Calculated properties

[DFT-LDA] Pb3CdS2Se2 [R3m, #160], -2.25% isotropic strain within the (11-20) plane: calculated band gap E_g = 0.4 eV
[MS-B86bl] hexagonal dichromium nitride: calculated band gap E_g = 0.0 eV [lab value: band gap 0 eV (metallic, no gap)]
[r2SCAN meta-GGA] Ag3SbO4 [C2/c, #15], in the unit cell of Ag3AsO4 (remark: doubtful: the gap is so narrow that the bands may be crossed or inverted): calculated band gap E_g = 0.0 eV
[r2SCAN meta-GGA] K3SeO4F [I4/mcm]: calculated band gap E_g = 4.8 eV
[HSE06 hybrid DFT] Ta4Ni [I4/m, #87]: calculated band gap E_g = 0.0 eV
[HSE06+D3(BJ)] ordered W0.5Mo0.5S1.25Te0.75 [P3m1, #156], under uniaxial strain of -2.4% in the [11-20] direction: calculated band gap E_g = 0.6 eV
[HSE06 hybrid DFT] MnTe [I4/m], on the lattice of NiTe: calculated band gap E_g = 0.0 eV [lab value: unstrained MnTe (P63/mmc): band gap 1.3 eV (approximate)]
[DFT (PBEsol)] TaW4MoAs6 [P3m1, #156], under uniaxial strain of +0.8% in the [0001] direction: calculated band gap E_g = 0.0 eV
[r2SCAN+rVV10] 3R-tungsten disulfide: calculated band gap E_g = 1.2 eV [lab value: optical gap 2.07 eV (3R)]
[DFT (PBEsol)] MgAg2TeSe4 [Imma, #74], ordered Imma structure with 62% unlike-atom pairs: calculated band gap E_g = 0.0 eV
[r2SCAN meta-GGA] Pb4GeS5 [I4, #79], (001) biaxial strain, ε_∥ = -2.4%, ε_⊥ = 0: calculated band gap E_g = 0.7 eV
[HSE06 hybrid DFT] Ba2HgP2 [Cmc21, #36]: calculated band gap E_g = 1.0 eV
[HSE06 hybrid DFT] Al4ZrGeS10 [Amm2, #38], -0.5% isotropic strain within the (100) plane: calculated band gap E_g = 1.4 eV
[PBEsol+D3(BJ)] SbSe2 [C2/m], +2% biaxial strain in the (001) plane: calculated band gap E_g = 0.7 eV
[HSE06 hybrid DFT] Sn5SiGe6 [P3m1, #156], -3% isotropic strain within the (0001) plane: calculated band gap E_g = 0.0 eV
[HSE06 hybrid DFT] Ti3VMo4Pd4 [Amm2, #38]: calculated band gap E_g = 0.0 eV